When In3GaAs3Sb (Pmm2) is calculated with DFT-r2SCAN, the theoretical highest occupied to lowest unoccupied eigenvalue gap is 0.000 eV.

We ran r2SCAN+rVV10 on the (10-11) face of RuCo6 (R-3) (film 4.1 angstroms in thickness) and found that its average DOS within approximately ±0.2 eV of the Fermi level is 0.917 states/eV per atom, its spin polarization near the Fermi level is -71.74 % and its largest local magnetic moment (spin contribution) is 2.161 μB.

When the (010) face of Ga5AlN3Sb3 (Cm) (film 16.7 angstroms in thickness) is calculated with rev-vdW-DF2 (remark: doubtful: it includes the strain energy of another functional's geometry), the γ_surf is 0.41 J m⁻².

When MgTiAuAg (F-43m) is calculated with DFT (LDA), the average DOS within approximately ±0.2 eV of the Fermi level is 0.607 states/eV per atom and the mean Fermi speed is 3.639 10⁵ m/s.

When the (110) face of Cs2RbGaF6 (Fm-3m) (film 6.5 angstroms in thickness) is calculated with rev-vdW-DF2 (remark: doubtful: it includes the strain energy of another functional's geometry), the γ_surf is 0.41 J m⁻².

We ran r2SCAN+SOC on a neutral vacancy on the In sublattice (site 4 of 4) in In8As7Sb (R3) (32 atoms per supercell, pure elements as reference) (remark: doubtful: it includes the strain energy of another functional's geometry) and found that its energy of formation is 2.25 eV.

We ran AM05 on Pd2Ge (I4/mmm) and found that its average DOS within approximately ±0.4 eV of the Fermi level is 0.360 states/eV per atom.

We ran DFT-PBEsol on Bi3SbW2O12 (Cm) and found that its formation energy per atom is -1.76 eV atom⁻¹.

We ran DFT-r2SCAN on the (110) face of Ag4CuAl3 (P2/m) (film 4.9 angstroms in thickness) and found that its mean nearest-neighbour distance is 2.603 Å, its distance between the top and bottom atomic planes of the slab is 3.114 Å and its shortest interatomic contact is 2.533 Å.

We ran DFT-PBEsol on a neutral Al-on-Pd antisite in BaSrPdAl (R3m) (28 atoms per supercell, pure elements as reference) and found that its energy of formation is 1.17 eV.

We ran DFT-PBEsol on the (10-10) face of Cd3SSeTe (P63mc) (film 7.5 angstroms in thickness) and found that its electron affinity (EA) is 4.26 eV.

We ran DFT-r2SCAN on CuAl2-type CuIn2 and found that its bulk elastic modulus is 74 GPa.

When a C-on-N substitution in ScZr4N4 (I4/m) (site fraction 1/16) is calculated with DFT-PBEsol, the average DOS within approximately ±0.4 eV of the Fermi level is 0.351 states/eV per atom.

When the (001) face of Pd4As (P-421c) (film 11.3 angstroms in thickness) is calculated with DFT (LDA), the average DOS within approximately ±0.2 eV of the Fermi level is 0.644 states/eV per atom.

When a neutral vacancy on the Na sublattice in Na2NiH4 (I4/mmm) (periodic cell with 35 atoms) is calculated with DFT-PBEsol, the average DOS within approximately ±0.4 eV of the Fermi level is 0.142 states/eV per atom.

When NiCu2Al (I-4m2) is calculated with MACE-MPA-0 (machine-learned potential), the bulk elastic modulus is 146 GPa.